Simulation summary

| Formula | Symmetry | Theory | Remark | Energy of mixing from MnNi3 and PtNi3 in the Pm-3m structure [meV/atom] |
|---|---|---|---|---|
| Mn$_{2}$PtNi$_{9}$ | P$\bar{3}$m1 | AM05 | doubtful: it includes the strain energy of another functional's geometry | 14.61 |